Simulation summary

We ran TM on tetragonal PtSiGe [P4_2/mmc, No. 131] (remark: doubtful: it includes the strain energy of another functional's geometry) and found that its energy relative to the P4/nmm order is 39.32 meV/atom.